B3PW91 run on rhombohedral ordered Ga0.75Al0.25P0.75Sb0.25 (#160), neutral Sb vacancy, 32-atom cell (remark: doubtful: the moment doesn't fit the electron count, so bands are partly filled on this k-mesh) finished: total magnetization of the cell = 0.500 Bohr magnetons, largest on-site spin moment = 0.110 Bohr magnetons
HSEsol run on (110)-oriented tetragonal Ru2IrSi3 surface (#123), 8.3 Å film finished: calculated electronic band gap = 0.00 eV
r2SCAN+D3(BJ)-ATM run on MgSb2F8, two-dimensional structure finished: ionization energy = 7.16 eV
PBEsol run on tetragonal Hf2ZrSnO8 (#111) (remark: doubtful: two programs disagree under PBEsol) finished: formation energy = -3.07 eV per atom